formula & system & theory & remark & log10 of an upper bound on the high-pressure-limit rate coefficient in cm³ molecule⁻¹ s⁻¹ at 100 °C & log10 of an upper bound on the high-pressure-limit rate coefficient in cm³ molecule⁻¹ s⁻¹ at 200 °C & log10 of an upper bound on the high-pressure-limit rate coefficient in cm³ molecule⁻¹ s⁻¹ at 300 °C & log10 of an upper bound on the high-pressure-limit rate coefficient in cm³ molecule⁻¹ s⁻¹ at 400 °C \\
\hline
gas-phase ligand exchange Ir(cod)Cp + AlCl3 → Ir(cod)Cl + AlCpCl2 & cod: 1,5-cyclooctadiene & collision-limit rate theory on PW6B95-D3(BJ)//ωB97X-D3(BJ) & not checked against measurements; no saddle was found, and the real rate may be far lower; one step's saddle wasn't found in DFT & -27.6 & -23.4 & -20.6 & -18.7 \\
gas-phase conversion of YCl$_{3}$ to Y(SiCl$_{3}$)Cl$_{2}$ via silylation by SiHCl$_{3}$ with release of HCl & - & collision-limit rate theory on ωB97M-V//ωB97X-D3(BJ) & not checked against measurements; no saddle was found, and the real rate may be far lower; a species has a lower isomer; an atom bridges the metal and another atom in the product & -30.6 & -26.2 & -23.4 & -21.4 \\
YCl$_{3}$ + (CH$_{3}$)$_{3}$CNH$_{2}$ → Y((CH$_{3}$)$_{3}$CNH)Cl$_{2}$ + HCl (protonolysis, gas phase) & - & collision-limit rate theory on ωB97M-V//ωB97X-D3(BJ) & this method missed its lab check on rates; no saddle was found, and the real rate may be far lower; the pair may be trapped as a complex & -25.5 & -22.2 & -20.1 & -18.6 \\
gas-phase protolysis Cu(acac)2 + H2O2 → Cu(acac)(OOH) + Hacac & Hacac: acetylacetone (enol), acac: acetylacetonate & collision-limit rate theory on PW6B95-D3(BJ)//ωB97X-D3(BJ) & the same calculation in ωB97M-V missed its lab check on rates; no saddle was found, and the real rate may be far lower & -18.2 & -15.9 & -14.4 & -13.3 \\